First-principles data

We ran transition-state theory on HSE06-D3(BJ)//r2SCAN+rVV10 on bis(ethylcyclopentadienyl)ruthenium adsorbed on a full inhibitor layer of bis(dimethylamino)dimethylsilane (bound by SiMe2(NMe2)2 + H* → SiC4H12N* + C2H7N; 1.8 per nm²), less one molecule per cell, on amorphous Al2O3 surface bearing 7.2 OH groups per nm² (in-plane cell area 1.11 nm²) (remark: not checked against measurements; one patch of a glass that a learned potential made; the slab has a lower form; with estimated vibrations) and found that its Arrhenius desorption activation energy of the intact molecule at 250 °C is 1.16 eV, its lg(k_des/s⁻¹), molecular desorption, T = 150 °C is 4.3, its lg(k_des/s⁻¹), molecular desorption, T = 250 °C is 7.0 and its lg(k_des/s⁻¹), molecular desorption, T = 350 °C is 8.8.

When an O vacancy near the interface of SiO2 on the polar faces of 4H-SiC (a-SiO2/4H-SiC(000-1) C-face, interface 2, 5.3 Å into the a-SiO2, site bonded to 2 Si) is calculated with HSE06 hybrid DFT (remark: one site in one model; a metastable level; this method missed its lab check), the Franck–Condon level for +2 → +1 above the valence band top of 4H-SiC is 3.34 eV, the E(q = +1, geometry of q = +2) − E(q = +1, relaxed geometry) is 2.23 eV and the mass-weighted distortion ΔQ (+2/+1) is 3.1 amu^½ Å.

We ran DFT (PBEsol) on the band of the rock of SiH3 bonded to Ge (2 modes per cell) at the reacting site before the step SiH3* → SiH* + H2(g) (at two bonded surface atoms (Ge-SiH3 and Ge-H)) on otherwise H-covered Ge(110) (1.4 nm² cell) and found that its intensity-weighted harmonic frequency ΣI_iω_i/ΣI_i is 465 cm^-1.

When B–N bond scission of BN* to B* + N* over the Al/Ni termination of NiAl(110) is calculated with harmonic transition-state theory on r2SCAN+rVV10//rev-vdW-DF2 (remark: the same calculation in rev-vdW-DF2 missed its lab check on barriers), the base-10 logarithm of the forward reaction rate constant in s⁻¹ at 200 °C is -6.0, the base-10 logarithm of the forward reaction rate constant in s⁻¹ at 300 °C is -2.7, the base-10 logarithm of the forward reaction rate constant in s⁻¹ at 400 °C is -0.3 and the 300 °C reverse rate constant per site at unit coverages, log10(k/s⁻¹) is 2.7.

We ran PBE0-D3(BJ)//ωB97X-D3(BJ) on the gas-phase ion-pair formation e⁻ + CF3CHFCF3 → CF3CHF⁻ + CF3⁺ + e⁻ (parent molecule: 1,1,1,2,3,3,3-heptafluoropropane) (remark: not checked against measurements) and found that its thermodynamic energy threshold E_thr at 0 K is 11.52 eV.

We ran r2SCAN with a full core hole on an O atom (neighbours In at 2.13 Å (which has 6 O), In at 2.17 Å (5 O), In at 2.18 Å (5 O), In at 2.23 Å (6 O)) in amorphous 5:1:6 indium-gallium-zinc oxide (melt-quench model no. 1, without defects, 1 eV smearing, energy calibration from the experimental ZnO peak position) (remark: such values missed their lab check; a learned potential made the glass) and found that its onset energy of the oxygen K-edge NEXAFS spectrum at the 0.25 Mb level is 531.80 eV, its centre of gravity of the oxygen K-edge X-ray absorption spectrum over 528–548 eV is 538.16 eV, its energy of the 1st of 2 peaks in the oxygen K-edge X-ray absorption spectrum is 533.5 eV and its O K-edge NEXAFS peak energy (2nd peak out of 2) is 538.5 eV.

We ran r2SCAN-D4/SMD//B3LYP-D4 on OH⁻-induced rupture of the Si–Si bond in the model SiGe cluster SiH2(OH)-Si(GeH3)3 in water (with 3 extra explicit water molecules and 1 M etchant, via an associative route) (remark: this method missed its lab check; in ωB97M-V/SMD it lies below a neighboring minimum, so is no barrier from that side) and found that its free energy of the second transition state (Si–Si bond breaking) with respect to the isolated reactants at 25 °C is 13.9 kJ/mol.

When splitting of NiO(CH2CHCH2)* into co-products NiO* and CH2CHCH2* on the (111) face of nickel is calculated with harmonic transition-state theory on RPBE//rev-vdW-DF2, the base-10 logarithm of the forward reaction rate constant in s⁻¹ at 200 °C is 4.9, the base-10 logarithm of the forward reaction rate constant in s⁻¹ at 300 °C is 6.4, the base-10 logarithm of the forward reaction rate constant in s⁻¹ at 400 °C is 7.4 and the 300 °C reverse rate constant per site at unit coverages, log10(k/s⁻¹) is 11.4.

When gaseous Ru(C2H4)(CO) (name: carbonyl(ethylene)ruthenium) is calculated with r2SCAN-D4//ωB97X-D3(BJ) (remark: not checked against measurements; a ground state's spin is unsure), the vertical ionisation energy (VIE) is 7.03 eV, the adiabatic IE is 7.00 eV, the VEA is 0.76 eV and the adiabatic electron affinity (AEA) is 1.22 eV.

When S incorporated on the O sublattice (SO) in GaInO4Zn in No. 10 (Ga and Zn ordered in rows, charge +1, spin 1/2, on the O site with 2 Ga and 2 Zn at a mean 2.03 Å, about Cs symmetry, nucleus: O with 1 Zn at 1.95 Å and 3 In at 2.17 to 2.18 Å, 2.94 Å from the atom with the most spin) is calculated with HSE06 hybrid DFT (remark: this charge is never the stable one), the ¹⁷O A_iso is -16.5 MHz, the b(¹⁷O) in A∥ = a + 2b is -11.8 MHz, the eQV_zz/h at the ¹⁷O nucleus is -0.85 MHz, the quadrupole asymmetry parameter is 0.35, the atomic spin population (Voronoi partitioning) is 0.069 electrons and the Ns↑ − Ns↓ in the atom's PAW sphere is 0.003 electrons.

We ran r2SCAN + Boltzmann transport with a constant relaxation time on Re2P in Pnma (r2SCAN structure, axes b < a < c) (remark: this method missed its lab check on Hall coefficients for a constant mean free path) and found that its initial slope dρ_H/dB of the ordinary Hall resistivity for B ∥ a at 295 K (negative if electron-like) is -2.35 ×10⁻¹⁰ m³/C, its ordinary Hall coefficient R0 at 295 K in a weak field parallel to b (negative for electron-like carriers) is -2.82 ×10⁻¹⁰ m³/C, its weak-field ordinary Hall constant at 295 K for a c-axis field (positive if hole-like) is 0.520 ×10⁻¹⁰ m³/C and its direction-averaged ordinary low-field Hall coefficient RH at 295 K (negative for electrons) is -1.55 ×10⁻¹⁰ m³/C.

We ran DFT (PBEsol) on CaTiO3 (perovskite, 8 f.u.) with Mg-for-Ti substitution (×1) and O vacancy (×1) (lowest-energy configuration found, zero stress, space group P1, pseudocubic axes with a ≤ b ≤ c) (remark: not checked against measurements; includes local shifts around the defects) and found that its mean Ti polar displacement along the a axis is 0.005 Å, its average polar displacement of Ti along b is 0.011 Å and its mean Ti polar displacement along the c axis is 0.045 Å.

When Si incorporated on the O sublattice (SiO) in baddeleyite-type HfO2 (Wyckoff position 4e, coordinated by 3 Hf and 1 O at 2.19 Å on average, Δμi = 0 for all elements (elemental references)) is calculated with HSE06 hybrid DFT (remark: not checked against measurements), the E_form (EF at midgap) is 6.48 eV, the q minimizing the formation energy E_f(q) at EF = Eg/2 above the VBM is 4 e, the ΔEf(q = +4) with the Fermi energy at the VBM is -4.89 eV, the ΔEf(q = +2) with the Fermi energy at the VBM is 1.81 eV, the ΔEf(q = 0) with the Fermi energy at the VBM is 10.41 eV and the ΔEf(q = -2) with the Fermi energy at the VBM is 19.93 eV.

When the gas-phase dissociation TaCl3(OMe) → TaCl3 + OCH3 is calculated with ωB97M-V//ωB97X-D3(BJ) (remark: not checked against measurements; a ground state's spin is unsure; spin-contaminated), the energy required to break the bond at T = 0 K is 4.39 eV.

We ran HSE06 on r2SCAN+rVV10 geometries on wurtzite Al0.75Sc0.25N alloyed with Ga at 8.33% of the cation sites ((0001) film, -3% biaxial strain, Al32Sc12Ga4N48 SQS cell, homogeneous polarization switching via the h-BN-like structure) (remark: not checked against measurements) and found that its transition-state energy for polarization switching, relative to the initial polar state is 548.5 meV per formula unit.

We ran PBE0-D3(BJ)//ωB97X-D3(BJ) on the gas-phase ligand exchange Pt(CH3)3Cp + AlH3 → PtH(CH3)3 + AlH2Cp (remark: not checked against measurements; a species has a lower, rearranged form) and found that its enthalpy of reaction at 298 K is 76.1 kJ/mol.

When hexafluoroacetylacetone (enol) adsorbed on Mo(110), with half a layer of O in threefold hollows (2×1) (molecular adsorption, coverage 0.89 nm⁻²) is calculated with rev-vdW-DF2 (remark: at best metastable, as a reacted form is lower in r2SCAN+rVV10), the shortest O-Mo bond length between adsorbate and surface is 2.13 Å.

We ran HISS on F on O's site in amorphous In-Ga-Zn oxide (In:Ga:Zn = 1:1:2) (at an O site originally bonded to Zn at 1.97 Å, In at 2.12 Å, In at 2.17 Å, In at 2.30 Å, Fermi level at the conduction band minimum, against ½F2 and ½O2) (remark: a learned potential made the glass; not checked against measurements; one site in one model) and found that its E_form, charge state +1 is -0.14 eV.

We ran r2SCAN meta-GGA on Cl at the (11-21)[1-100] symmetric tilt grain boundary in hcp Ru (one solute atom per 0.84 nm²) (remark: not checked against measurements; the host has moments that may be an artifact) and found that its solute segregation energy at the fracture surface, lowest-energy site of both surfaces, relative to a substitutional site in bulk Ru (negative means attraction to the surface) is -6.68 eV.

We ran HSE06 on r2SCAN+rVV10 geometries on polar orthorhombic (Pca21) HfO2 with Cd on 6.25% of the cation sites and compensating vacancies on 3.12% of the O sites (stress-free, one quasi-random Hf30Cd2O62 cell, lowest unconstrained path found for polarization reversal in 32 formula units) (remark: not checked against measurements) and found that its transition-state energy for polarization switching, relative to the initial polar state is 37.4 meV per formula unit.

We ran rev-vdW-DF2//r2SCAN+rVV10 on the reaction [C11H19O2]* + HfCl4 → Cl* + [C11H19O2]HfCl3 at a full inhibitor layer of 2,2,6,6-tetramethyl-3,5-heptanedione (enol) (bound by Hthd + NH2* → C11H19O2* + NH3; 1.7 per nm²), less one molecule per cell, on a-Si3N4 slab terminated by NH2 (4.3 nm⁻²) and NH (4.3 nm⁻²) (in-plane cell area 1.16 nm²) (remark: not checked against measurements; its edge-sharing tetrahedra may be unusually reactive; one patch of a glass that a learned potential made; the reference layer relaxed to a lower form; the slab has a lower form) and found that its apparent activation energy relative to the separated reactants is 0.72 eV, its energy barrier with respect to the adsorbed state is 2.40 eV, its energy of the adsorbed products relative to the separated reactants is -1.24 eV and its net reaction energy with reactants and products at infinite separation is -0.50 eV.

When SrTiO3 (perovskite, 8 f.u.) with Y-for-Ti substitution (×2) and O vacancy (×1) (most stable configuration found, fully relaxed, P1 symmetry, pseudocubic a ≤ b ≤ c, clamped single-domain values at 0 K) is calculated with r2SCAN+rVV10 with PBEsol's Born charges and ε∞ (remark: this method missed its lab check; the cell is polar, so this may be a frozen ferroelectric's response; omits the quantum motion that keeps real SrTiO3 non-polar), the b-axis large-signal dielectric constant κ for a ±1 MV/cm field swing is 35.0, the induced polarization along b at 1 MV/cm (stiffer sense) is 2.76 μC/cm2, the stored energy density ∫E dP from 0 to 1 MV/cm along b, on the stiffer side of the P–E curve is 1.36 J/cm³, the change in polarization on applying 1 MV/cm along the softer of the ±b directions is 3.27 μC/cm2 and the energy storage density at 1 MV/cm along b, in the softer direction is 1.70 J/cm³.

When the gas-phase dissociative ionization e⁻ + SiHEt2 → SiEt2 + H⁺ + 2 e⁻ is calculated with ωB97M-V//ωB97X-D3(BJ) (remark: not checked against measurements), the thermodynamic energy threshold E_thr at 0 K is 16.12 eV.

We ran optB88-vdW//rev-vdW-DF2 on SiI2* dissociation to SiI* + I* over the Ru/Si-terminated CsCl-type RuSi(110) slab (remark: not checked against measurements) and found that its energy of reaction with all species adsorbed separately is -0.31 eV.

When a Zn atom (neighbours O at 1.88, 1.95, 1.96 and 2.27 Å; nearest metal Ga at 2.94 Å; 4.4 Å from the defect) at an O vacancy (charge +1; the missing O was bonded to 3 Ga; nearest metals Ga at 1.7 Å, Ga at 1.9 Å, Ga at 2.2 Å, Ga at 3.4 Å and Ga at 3.5 Å) in amorphous 1:3:2 indium-gallium-zinc oxide is calculated with LAK on r2SCAN geometries (remark: a learned potential made the glass; this form is never the stable one in HSE06), the Ns↑ − Ns↓ in the atom's PAW sphere is 0.001 electrons, the p-orbital spin population in the atom's PAW sphere is 0.001 electrons and the d-orbital spin population in the atom's PAW sphere is 0.002 electrons.

When a polar o-phase (Pca21) Hf0.5Zr0.5O2 (011) film with 8 layers of metal ions and vacuum on both sides (polar axis c, Hf and Zr in alternate planes, at +3% biaxial strain, bare, faces named by its polarization as cut) is calculated with r2SCAN+rVV10 (remark: not checked against measurements; the film left that phase as it relaxed, and what it became depends on the search), the surface excess energy per unit area, averaged over both sides and referenced to the equally strained crystal is 1.678 J/m^2, the energy relative to the unstrained bulk monoclinic (P21/c) phase is 624.3 meV per cation and the vacuum level step across the film (positive-polarization side minus negative-polarization side) is -0.01 eV.

We ran r2SCAN with HSE06 band edges + a polaron self-interaction correction on Ga on Ti's site in rutile TiO2 in P42/mnm (in the growth that favours it most, with chemical potentials relative to the elements of -3.57 eV for Ga and -7.76 eV for Ti) (remark: not checked against measurements) and found that its ΔEf(q = 0) with the Fermi energy at the VBM is 1.98 eV.

We ran ωB97M-V/SMD//B3LYP-D4 with 12 explicit outer waters on the formation of [Ru(C2H3N)(H2O)5]³⁺ from [Ru(H2O)6]³⁺ and C2H3N in water with loss of H2O (ligand, in any protonation state: acetonitrile) (remark: this method missed its lab check; the method's mean absolute error on like measurements is 1.8 log units) and found that its log10 of the complex formation constant at 25 °C is 5.4 and its ΔG°_rxn(25 °C) is -30.6 kJ/mol.

When the cyclic adsorbate cyclo[C(CHC)CHCHCHCH] on an Ir(111) slab is calculated with rev-vdW-DF2, the minimum adsorbate–surface C–Ir distance is 1.99 Å and the longest intra-adsorbate C-C bond length is 1.50 Å.

We ran binary-encounter-Bethe (BEB) theory on Hartree-Fock orbitals with an ωB97M-V threshold on gaseous FeCpMe(CO) (name: carbonyl(cyclopentadienyl)(methyl)iron) (remark: not checked against measurements; Hartree-Fock's electronic state may differ from DFT's) and found that its total ionisation cross section σ_ion for 50 eV electrons is 17.2 Å², its total ionisation cross section σ_ion for 70 eV electrons is 18.6 Å², its total ionisation cross section σ_ion for 100 eV electrons is 18.6 Å², its total ionisation cross section σ_ion for 200 eV electrons is 15.4 Å², its total ionisation cross section σ_ion for 500 eV electrons is 9.47 Å² and its total ionisation cross section σ_ion for 1000 eV electrons is 5.86 Å².

When Y substituting for Hf at the 180° domain wall on (010) in ferroelectric orthorhombic (Pca2_1) Hf0.5Zr0.5O2 (with the tetragonal pattern kept and the polar layers in register, cations ordered in planes that alternate along c, at +1% biaxial strain across the polar axis, charge -1, defect at (0, 0, 0) of the non-polar parent's cell, one defect per 53 Å² of wall, wall moving with oxygen staying in its cation tetrahedron) is calculated with r2SCAN on r2SCAN+rVV10 geometries (remark: not checked against measurements; uncorrected for its images' field, which can attract the wall), the overall activation energy for the domain wall to cross the defect, easier direction is 0.286 eV and the overall activation energy for the domain wall to cross the defect, harder direction is 0.288 eV.

We ran optB88-vdW//rev-vdW-DF2 on atomic F adsorbed on Si-terminated NiSi2(111) (remark: the same calculation in rev-vdW-DF2 missed its lab check) and found that its adsorption energy, with more negative values meaning stronger binding is -5.40 eV and its formation energy referenced to gas-phase HF and H2 is -1.61 eV.